Calculated properties

We ran r2SCAN+rVV10 on tetragonal EuAu2Cl8 (I422) and found that its modulus of the Eu atomic spin moment with SO coupling is 6.55 μ_B.